Computed values

compound, space group, system, functional, total spin moment per cell [μB]
delafossite ScCuO2, R-3m, "Bi substituting for Cu, 1 in 7", Hartree-Fock, 2